Simulation summary

L10 PtFe [P4/mmm] was studied in PBEsol (remark: not the ground state), where its cell length a equals 2.701 Å and its cell parameter along the c axis equals 3.651 Å. In the lab, PtFe (P4/mmm) shows a = 2.719, c = 3.722 Å (CuAu type (L1_0), primitive tetragonal cell, c/a = 1.369).
A (100)-oriented surface of WP2 [No. 12] (3.7 Å film) was studied in PBE (remark: doubtful), where its average DOS within approximately ±0.2 eV of the Fermi level equals 0.375 states/eV per atom.
Within PBEsol, a (110)-oriented surface of Ta2O5 [No. 65] (11.1 Å film) is found to have an average nearest-neighbor distance ⟨dNN⟩ of 1.905 Å, a film thickness measured between the outermost atomic centers of 9.566 Å and a shortest interatomic distance d_min of 1.837 Å.
A neutral Ge monovacancy (site 5 of 6) in Ge6Si [No. 12] (42-atom cell, Si-rich) was studied in r2SCAN (remark: doubtful: it includes the strain energy of another functional's geometry), where its defect formation energy equals 3.17 eV.
Within PBE, a (001)-oriented surface of WIrO4 [No. 14] (7.8 Å film) is found to have an average DOS within approximately ±0.2 eV of the Fermi level of 0.434 states/eV per atom.
Within HSE06@PBE, a (11-20)-oriented surface of Li3As [No. 191] (9.0 Å film) is found to have a CBM depth below vacuum of 2.78 eV.
As substituting for Te (site 2 of 3) in ordered W0.5Mo0.5Se0.5Te1.5 [No. 156] (8.33% As) was studied in PBE, where its calculated widest band gap in the vicinity of the Fermi level equals 0.488 eV and its calculated ε(lowest unoccupied) − ε(highest occupied) equals 0.000 eV.
Ta2TiVSe8 [No. 12] was studied in r2SCAN (remark: doubtful: it includes the strain energy of another functional's geometry), where its formation energy per atom equals -0.86 eV per atom.
Within WC, the (0001) surface of Re [P63/mmc] (11.2 Å film) is found to have a surface energy σ of 3.02 J m⁻².
Within MACE-MPA-0 (machine-learned potential), a neutral As monovacancy in ordered InP0.25As0.25Sb0.5 [No. 160] (32-atom cell, from the pure elements) is found to have a defect formation energy of 1.45 eV.
Within r2SCAN+rVV10, a (100)-oriented surface of TiSi [No. 65] (5.4 Å film) is found to have a work function of 4.01 eV.
A (110)-oriented surface of Li4SrN2 [No. 141] (4.0 Å film) was studied in vdW-DF-cx (remark: doubtful: it includes the strain energy of another functional's geometry), where its surface energy σ equals 1.52 J m⁻².